Calculated properties

| crystal | symmetry | case | functional | ionisation energy [eV] |
|---|---|---|---|---|
| orthorhombic GaInSTe(100) surface | Pmn21, orthorhombic | 6.1 Å film | HSE06@PBE | 5.51 |